Simulation summary

crystal & space group & system & method & remark & electron band mass [m0] \\
\hline
CsSbTe$_2$ & R3m, no. 160 & +1.2% shear strain between [0001] and [11-20] & DFT-LDA & - & 0.14 \\
Ag$_2$Cs$_4$PAs & Amm2, no. 38 & +1.6% biaxial strain in the (100) plane, other dimensions held & r²SCAN & doubtful & 0.42 \\
La$_2$CCl$_2$ & P$\bar{3}$m1, no. 164 & - & r2SCAN+D3(BJ) & - & 0.59 \\
ZrAg$_2$MgSe$_4$ & I$\bar{4}$, no. 82 & - & AM05 & - & 0.81 \\